First-principles data

According to transition-state theory on r2SCAN+rVV10, the reaction C8H18O3P* + H2O → OctPO3H2 + OH* at a full inhibitor layer of octylphosphonic acid (bound by OctPO3H2 → PC8H18O3* + ½ H2; 5.4 per nm²) on bare Cu(111) (1.48 nm² cell, gas at 10 Pa) (remark: this method missed its lab check on layers' densities and losses; other bonds change too; with estimated vibrations) has a −kB d ln k_des/d(1/T) of the gaseous product at 250 °C of 1.34 eV, a log10 of the prefactor of desorption of the gaseous product in s⁻¹ at 250 °C of 23.5 and a lg(k_des/s⁻¹) for gaseous product desorption, T = 250 °C of 10.6. According to r2SCAN+rVV10, Mo(CO)6 adsorbed on a full inhibitor layer of pivalic acid (bound by tBuCOOH → C5H9O2* + ½ H2; 3.9 per nm²), less one molecule per cell, on bare TiN(100) (1.78 nm² cell) (remark: its electronic state is in doubt) has a d(O_mol···H_inh), shortest of 2.48 Å, a height of the precursor's Mo relative to the undisturbed layer's topmost non-H atom of 2.7 Å and a q_Bader of the adsorbed molecule of -0.04 e. According to r2SCAN+rVV10, the reaction Ru(cymene)(chd) → Ru(cymene)* + chd (Ru(cymene)(chd) = (1,3-cyclohexadiene)(p-cymene)ruthenium) on OH-covered wurtzite CoO(0001) (5.7 bridging OH/nm²) as a model for the native oxide on Co (surface cell area 1.40 nm²) has a Ru–O bond length of the newly formed bond in the product of 2.16 Å. According to HSE06-D3(BJ)//r2SCAN+rVV10, the reaction N-H* + Hf(MeCp)2Me(OMe) → N-Hf(MeCp)2Me* + MeOH (Hf(MeCp)2Me(OMe) = methoxo(methyl)bis(methylcyclopentadienyl)hafnium) on amorphous Si₂N₂O with surface coverages of 1.7 nm⁻² for NH₂, 3.4 nm⁻² for OH and 3.4 nm⁻² for NH (surface cell area 1.18 nm²) (remark: r2SCAN+rVV10 missed its lab check on barriers; its edge-sharing tetrahedra may be unusually reactive; one patch of a glass that a learned potential made; the slab has a lower form) has an Ea from the adsorbed state of 1.31 eV and a saddle-point energy relative to the isolated reactants of 0.02 eV. At the HSE06-D3(BJ)//r2SCAN+rVV10 level, the reaction CoCp(CO)2 → Co(C5H5)(CO)* + CO (CoCp(CO)2 = dicarbonyl(cyclopentadienyl)cobalt) at a full inhibitor layer of acetic acid (bound by AcOH + OH* → C2H3O2* + H2O; 0.7 per nm²) on methylated amorphous SiO₂ with 2.8 Si-CH₃/nm² and 1.4 OH/nm² (model of SiOCH) (surface cell area 1.45 nm²) (remark: not checked against measurements; its electronic state is in doubt; one patch of a glass that a learned potential made; the slab may have a lower form) shows a saddle-point energy relative to the isolated reactants of 1.09 eV, an Ea from the adsorbed state of 1.86 eV and a change in transition-state energy due to the inhibitor (inhibited − uninhibited, most favorable site on each) of 0.02 eV. At the transition-state theory on HSE06-D3(BJ)//r2SCAN+rVV10 level, the reaction Hf(NMe2)4 → HfC8H24N4(H)* (in which the surface's O-H bond parts, with what it took from the surface in brackets; Hf(NMe2)4 = tetrakis(dimethylamido)hafnium) at a full inhibitor layer of octylphosphonic acid (bound by OctPO3H2 + OH* → PC8H17O3* + H* + H2O; 5.0 per nm²), less one molecule per cell, on amorphous HfO2 with 6.7 OH per nm² (1.19 nm² cell, gas at 10 Pa) (remark: not checked against measurements; from a constrained structure, not a true saddle; one patch of a glass that a learned potential made; the reference layer relaxed to a lower form; with estimated vibrations) shows an Arrhenius activation energy for reaction from the adsorbed state (250 °C) of 3.93 eV, a log10(k/s⁻¹) from the adsorbed state at 250 °C of -28.0 and a log10 γ (γ = reaction probability per collision) at 250 °C of -40.9. According to optB88-vdW//r2SCAN+rVV10, the reaction C4H9S* → C4H8 + S* + H* at a full inhibitor layer of butanethiol (bound by BuSH + OH* → C4H9S* + H2O; 3.8 per nm²) on disordered RuO2 layer on Ru(0001), with 3.8 OH per nm² (a model of ruthenium's native oxide) (1.57 nm² cell) (remark: r2SCAN+rVV10 missed its lab check on layers' densities and losses; its electronic state is in doubt; one patch of a glass that a learned potential made) has an activation barrier of 1.65 eV, an energy change of reaction, with the products still adsorbed of 0.87 eV, a reaction energy to the separated products of 1.73 eV and a product desorption energy of 0.86 eV. At the transition-state theory on rev-vdW-DF2//r2SCAN+rVV10 level, the reaction [C4H10Si]* + Ru(tmm)(CO)3 → [C4H10Si]Ru(tmm)(CO)2* + CO (Ru(tmm)(CO)3 = tricarbonyl(trimethylenemethane)ruthenium) at a full inhibitor layer of butylsilane (bound by SiH3(nBu) → SiC4H10* + H2; 6.3 per nm²) on clean ruthenium (0001) surface (at a gas pressure of 10 Pa, in a 1.57 nm² simulation cell) (remark: not checked against measurements; from a constrained structure, not a true saddle; the reference layer relaxed to a lower form; with estimated vibrations) shows a log10(k/s⁻¹) from the adsorbed state at 250 °C of -78.1. According to transition-state theory on optB88-vdW//r2SCAN+rVV10, the reaction C4H10O3P* + H2O → BuPO3H2 + OH* at a full inhibitor layer of butylphosphonic acid (bound by BuPO3H2 + OH* → PC4H10O3* + H2O; 3.4 per nm²) on OH-terminated a-MoO₃ (4.1 OH/nm²) as a model for molybdenum native oxide (at a gas pressure of 10 Pa, in a 1.46 nm² simulation cell) (remark: r2SCAN+rVV10 missed its lab check on layers' densities and losses; from a constrained structure, not a true saddle; one patch of a glass that a learned potential made; with estimated vibrations) has an Arrhenius activation energy for reaction from the adsorbed state (250 °C) of 1.33 eV, a log10(k/s⁻¹) from the adsorbed state at 250 °C of 1.3 and a log10 γ (γ = reaction probability per collision) at 250 °C of -10.6. At the transition-state theory on ωB97M-V//r2SCAN+rVV10 level, the reaction O-H* + SiMe3(NMe2) → O-SiMe3* + HNMe2 (SiMe3(NMe2) = (dimethylamino)trimethylsilane) on non-crystalline Ta₂O₅ with 4.7 surface OH groups per square nanometer (at a gas pressure of 10 Pa, in a 1.27 nm² simulation cell) (remark: r2SCAN+rVV10 missed its lab check on sticking probabilities; a lower path may exist; one patch of a glass that a learned potential made; the slab has a lower form) shows a log10(k/s⁻¹) from the adsorbed state at 250 °C of 5.7, a log10 of the reverse rate constant in s⁻¹ at 250 °C of 1.6 and a log10 γ (γ = reaction probability per collision) at 250 °C of -1.4. At the transition-state theory on r2SCAN+rVV10 level, the reaction Ru(tmm)(CO)3 → C7H5O3Ru* + H* (by C-H scission; Ru(tmm)(CO)3 = tricarbonyl(trimethylenemethane)ruthenium) at a full inhibitor layer of pyridine (bound by pyridine → C5H4N* + ½ H2; 4.7 per nm²), less one molecule per cell, on clean tungsten (110) surface (at a gas pressure of 10 Pa, in a 1.48 nm² simulation cell) (remark: not checked against measurements; the inhibitors move aside, over an unknown barrier; the top may be a constrained point on the way into the layer; with estimated vibrations) shows an Arrhenius activation energy for reaction from the adsorbed state (250 °C) of 0.45 eV, a log10(k/s⁻¹) from the adsorbed state at 250 °C of 6.0, a log10 of the reverse rate constant in s⁻¹ at 250 °C of 4.2 and a log10 γ (γ = reaction probability per collision) at 250 °C of -4.5. According to r2SCAN+rVV10, the reaction AlCl3 → AlCl* + Cl* + Cl* at a full inhibitor layer of butanethiol (bound by BuSH → C4H9S* + ½ H2; 5.9 per nm²) on bare Mo(110) (1.54 nm² cell) (remark: not checked against measurements; the inhibitors move aside, over an unknown barrier) has a reaction energy with the products still adsorbed, referenced to the separated reactants of 0.19 eV. According to r2SCAN+rVV10, tricarbonyl(2,3-dimethylbutadiene)ruthenium adsorbed on hydroxylated (0001) surface of hexagonal La₂O₃ with 10.0 OH groups per nm² (surface cell area 1.20 nm²) (remark: not checked against measurements; the slab has a lower form; the surface has many forms, and lower ones may exist) has a molecular ΔE_ads (negative for binding) of -0.84 eV. According to r2SCAN+rVV10, the reaction [C5H14NSi]* + HfCl4 → Cl* + [C5H14NSi]HfCl3* at a full inhibitor layer of (dimethylamino)trimethylsilane (bound by SiMe3(NMe2) → SiC5H14N* + ½ H2; 1.9 per nm²) on distorted bare cubic TaN(100) surface (surface cell area 1.54 nm²) (remark: not checked against measurements; from a constrained structure, not a true saddle; its electronic state is in doubt; other bonds change too; the ideal slab's distortion is peculiar to this cell; the true top may be higher) has a saddle-point energy relative to the isolated reactants of 1.57 eV and an Ea from the adsorbed state of 4.35 eV. According to transition-state theory on rev-vdW-DF2//r2SCAN+rVV10, the reaction C4H10O3P* → C4H9O3P + H* at a full inhibitor layer of butylphosphonic acid (bound by BuPO3H2 → PC4H10O3* + ½ H2; 4.8 per nm²) on clean platinum (111) surface (surface cell area 1.67 nm²) (remark: r2SCAN+rVV10 missed its lab check on layers' densities and losses; faster ways of decomposing weren't searched; other bonds change too; the reference surface relaxed to a lower form) has a log10(r_net / s⁻¹) per site at 150 °C, competing reactions neglected of -11.4, a log10(r_net / s⁻¹) per site at 250 °C, competing reactions neglected of -5.1, a log10(r_net / s⁻¹) per site at 350 °C, competing reactions neglected of -0.8 and a log10(r_net / s⁻¹) per site at 450 °C, competing reactions neglected of 2.2. At the transition-state theory on optB88-vdW//r2SCAN+rVV10 level, the reaction SiH3Cl → SiH3* + Cl* (with one of the surface's OH pulled off it and onto the Si in the product's settled form, so that the unit has no bond to the surface) on non-crystalline Al₂O₃ with 7.2 surface OH groups per square nanometer (at a gas pressure of 10 Pa, in a 1.11 nm² simulation cell) (remark: r2SCAN+rVV10 missed its lab check on sticking probabilities; a lower path may exist; a product has no bond to the surface, and might desorb; includes a surface proton's move; one patch of a glass that a learned potential made; the product can fall back, so it assumes a further step that takes 1 s; the slab has a lower form; with estimated vibrations) shows a log10(r_net / s⁻¹) per site at 150 °C, competing reactions neglected of -4.4, a log10(r_net / s⁻¹) per site at 250 °C, competing reactions neglected of -4.0, a log10(r_net / s⁻¹) per site at 350 °C, competing reactions neglected of -5.4 and a log10(r_net / s⁻¹) per site at 450 °C, competing reactions neglected of -6.6.